At the r²SCAN+rVV10 level, Ba7O4I6 in P-1, #2 shows a mean atomic volume of 36 Å³ per atom.